First-principles data

rhodium aluminide (space group Pm-3m, no. 221), in tension along [111], other stresses relaxed by r²SCAN → Young's modulus (at small strain) 310 GPa
cobalt (space group P6_3/mmc, no. 194), in tension along [2-1-10], other stresses relaxed by GGA-PBEsol → Young's modulus (at small strain) 318 GPa
barium zirconate (space group Pm-3m, no. 221), cubic perovskite structure, in tension along [100], other stresses relaxed by r²SCAN → Young's modulus (at small strain) 284 GPa
IrAl3 (space group P6_3/mmc, no. 194), Na3As-type structure, in tension along [0001], other stresses relaxed by r²SCAN → Young's modulus (at small strain) 358 GPa
NbN (space group Fm-3m), in tension along [211], other stresses relaxed by r²SCAN (remark: in r2SCAN the structure is unstable, or nearly so, even before it's strained) → Young's modulus (at small strain) 224 GPa